crystal & space group & case & theory & result \\
\hline
NiSi2 & Fm-3m & Au on Ni's site & r²SCAN & net Bader charge of gold -1.74 e; Au magnetic moment 0 μB; Ω$_{rel}$ 15.7 Å³; nearest Au–Si separation 2.50 Å \\
NbB$_{2}$ (niobium diboride) & P6/mmm, no. 191 & $\mathrm{Au_{Nb}}$ & r²SCAN & net Bader charge of gold -0.12 e; Au magnetic moment 0 μB; Ω$_{rel}$ 5.0 Å³; nearest Au–B separation 2.26 Å; nearest Au–Nb separation 2.72 Å \\
RuSi & Pm-3m & Au on Si's site & r²SCAN & net Bader charge of gold -0.40 e; Au magnetic moment 0 μB; Ω$_{rel}$ 6.6 Å³; nearest Au–Ru separation 2.64 Å; nearest Au–Si separation 2.91 Å \\